beta-silicon nitride (space group P6<sub>3</sub>/m, #176), interstitial platinum atom, total spin moment of 0 μB in the +2 charge state and 1 μB in the +1 charge state; r2SCAN + one-dimensional multiphonon theory with HSE06 coupling (remark: the spin is unsure; a lower electronic state was found; such values missed their lab check badly, and real capture can be far faster); σ<sub>p</sub>(T = 300 K) for direct multiphonon capture of a hole at a defect of charge +1 9.9e-22 cm²